Simulation summary

At the PBEsol level, NiCu2Al (space group I4/mmm) shows a density of states within about 0.4 eV of the Fermi level of 0.437 states/eV per atom, a shear modulus (Hill average) of 56.92 GPa, a Young's modulus (Hill average) of 153.5 GPa, an elastic constant C11 of 200.4 GPa, an elastic constant C12 of 167.4 GPa and an elastic constant C13 of 141.1 GPa.
At the LDA level, In₃Te₄ (space group R-3m) shows a density of states within about 0.4 eV of the Fermi level of 0.275 states/eV per atom.
At the LDA level, a neutral C vacancy (next to 3 Ta and 3 Ti) in VTiTaC3 (space group P3m1) (24-atom cell) shows a density of states within about 0.4 eV of the Fermi level of 0.415 states/eV per atom.
According to PBEsol, Ir-site Co in IrRh₇ (space group Fm-3m) (1-in-4 replacement) has a density of states within about 0.4 eV of the Fermi level of 1.302 states/eV per atom, a spin polarisation near the Fermi level of -1.89 % and a largest spin moment on one atom of 1.665 μB.
According to r2SCAN, Sn-site Al in ordered Sn₀.₂₅Ge₀.₇₅ (space group R-3m) (1-in-8 replacement) has a density of states within about 0.4 eV of the Fermi level of 0.118 states/eV per atom.
At the PBEsol level, a neutral Ti monovacancy (site 2 of 3) in Ti₃Ta₂Al₂C₃ (space group R3m) (supercell of 40 atoms) shows a density of states within about 0.4 eV of the Fermi level of 0.368 states/eV per atom.
At the HSEsol level, a neutral Sn monovacancy (site 1 of 4) in Sn₄GeSi₉ (space group Cm) (supercell of 42 atoms) shows a density of states within about 0.4 eV of the Fermi level of 0.132 states/eV per atom.
At the r2SCAN level, Hf₂WSi₂ (space group P4/mbm) shows a density of states within about 0.4 eV of the Fermi level of 0.309 states/eV per atom, a shear modulus (Hill average) of 125.7 GPa, a Young's modulus (Hill average) of 309.3 GPa, an elastic constant C11 of 356.4 GPa, an elastic constant C12 of 136.8 GPa and an elastic constant C13 of 118.5 GPa.
According to r2SCAN+SOC, a neutral Cu interstitial in Sr3Rh2Cu (space group R-3c) (24-atom cell) has a density of states within about 0.4 eV of the Fermi level of 0.553 states/eV per atom.
At the PBEsol level, La-site Y in LaNiGa₃ (space group I4mm) (1-in-5 replacement) shows a density of states within about 0.4 eV of the Fermi level of 0.482 states/eV per atom.
According to r2SCAN, a neutral Cu monovacancy in Pt₅Cu₃ (space group R-3m) (supercell of 32 atoms) has a density of states within about 0.4 eV of the Fermi level of 0.731 states/eV per atom.
At the r2SCAN+SOC level, Al-site Pd in Pt₃Al (space group Pm-3m) (25% Pd doping) shows a density of states within about 0.4 eV of the Fermi level of 0.788 states/eV per atom.
At the optPBE-vdW level, a neutral Ti vacancy in TiCu3S4 (space group I-42m) (32-atom cell) shows a density of states within about 0.4 eV of the Fermi level of 0.728 states/eV per atom.
At the PBEsol level, a neutral C self-interstitial in epsilon-triiron carbide (supercell of 24 atoms) shows a density of states within about 0.4 eV of the Fermi level of 0.834 states/eV per atom, a spin polarisation near the Fermi level of -32.19 %, a net spin moment of the cell of 30.72 μB and a largest spin moment on one atom of 1.792 μB.
At the HSE06 level, a neutral Ta monovacancy (next to 5 Al, 7 Cu, 3 Ta and 1 W) in Ta₃WCu₄Al₄ (space group Cm) (supercell of 36 atoms) shows a density of states within about 0.4 eV of the Fermi level of 0.326 states/eV per atom.
According to PBEsol+SOC, Ba-site Eu in BaPt₄In (space group F-43m) (1-in-4 replacement) has a density of states within about 0.4 eV of the Fermi level of 0.643 states/eV per atom, a net spin moment of the cell of 6.444 μB, a largest spin moment on one atom of 6.324 μB and a largest orbital moment on one atom, in size of 0.672 μB.
According to r2SCAN, Sc substituting for Zr in HfZrIr4Zn2 (space group P4/mmm) (1 in 4) (remark: doubtful) has a density of states within about 0.4 eV of the Fermi level of 0.158 states/eV per atom.
At the HSE06 level, a neutral In monovacancy in V₃InC₂ (space group P6₃/mmc) (supercell of 48 atoms) shows a density of states within about 0.4 eV of the Fermi level of 0.439 states/eV per atom.
At the PBEsol level, TiNiAl₅ (space group Cm) shows a density of states within about 0.4 eV of the Fermi level of 0.531 states/eV per atom.
At the AM05 level, a neutral Ge monovacancy (site 4 of 10) in Ge₁₀SiC (space group Cm) (supercell of 36 atoms) shows a density of states within about 0.4 eV of the Fermi level of 0.217 states/eV per atom.
At the PBEsol level, V₄SiSe₈ (space group F-43m) shows a density of states within about 0.4 eV of the Fermi level of 0.499 states/eV per atom, a spin polarisation near the Fermi level of -7.07 % and a largest spin moment on one atom of 0.933 μB.
At the LDA level, Si-site Pb (site 8 of 8) in Si₄CGe₃ (space group Pmm2) (12.5% Pb doping) shows a density of states within about 0.4 eV of the Fermi level of 0.142 states/eV per atom.
According to r2SCAN+SOC, K₄W₂OCl₁₀ (space group Fmmm) has a density of states within about 0.4 eV of the Fermi level of 0.518 states/eV per atom.
According to LDA, a neutral Te monovacancy in Y₄C₂Te (space group P2₁/m) (supercell of 28 atoms) has a density of states within about 0.4 eV of the Fermi level of 0.610 states/eV per atom.
According to HSE12s, NbCo3Ni3Al (space group Amm2) has a density of states within about 0.4 eV of the Fermi level of 0.305 states/eV per atom, a spin polarisation near the Fermi level of -19.29 % and a largest spin moment on one atom of 2.066 μB.
At the r2SCAN-L level, LaRu₂In₂B (space group P4/mmm) shows a density of states within about 0.4 eV of the Fermi level of 0.454 states/eV per atom.
At the HSE06 level, Ag substituting for Rh in BaRh2In9 (space group P6/mmm) (1 in 4) shows a density of states within about 0.4 eV of the Fermi level of 0.314 states/eV per atom.
At the optB88-vdW level, Pd₂Ge₃ (space group Pnma) shows a density of states within about 0.4 eV of the Fermi level of 0.256 states/eV per atom.
At the HSE06 level, a neutral N interstitial in Pt₅CuP (space group P4/mmm) (supercell of 28 atoms) shows a density of states within about 0.4 eV of the Fermi level of 0.407 states/eV per atom.
According to GFN1-xTB (tight binding), Ti₃NbS₈ (space group P-3m1) (remark: doubtful: it relaxed to a cell whose proportions differ from the given one's by over 8%) has a density of states within about 0.4 eV of the Fermi level of 1.277 states/eV per atom, a shear modulus (Hill average) of 13.19 GPa, a Young's modulus (Hill average) of 35.98 GPa, an elastic constant C11 of 97.04 GPa, an elastic constant C12 of 19.95 GPa and an elastic constant C13 of 20.14 GPa.
According to HSE06, Ru-site Fe in TaRuPd₂ (space group P4/mmm) (1-in-8 replacement) has a density of states within about 0.4 eV of the Fermi level of 0.349 states/eV per atom, a spin polarisation near the Fermi level of -21.85 %, a net spin moment of the cell of 4.737 μB and a largest spin moment on one atom of 3.360 μB.
According to r2SCAN+SOC, a neutral Ca monovacancy in Ca₃TaNb₃N₈ (space group R-3m) (supercell of 30 atoms) has a density of states within about 0.4 eV of the Fermi level of 0.224 states/eV per atom.